DFT results

Task: estimate the r²SCAN result for the 237Np Mössbauer effect in La1 Np4 O12 (P-1).
Answer: average isomer shift relative to NpAl2 -37 mm/s